Computed values

Calculations on orthorhombic Fe₃Ni₆Si₃O₁₆ [Pmm2] with DFT (r2SCAN) (remark: the magnetic order is undecided) yield a largest local moment of 3.65 μB, a saturation magnetisation μ_0M_s of 0.26 T and a ferromagnetic stabilization energy relative to the lowest competing magnetic order of -79 meV per magnetic atom.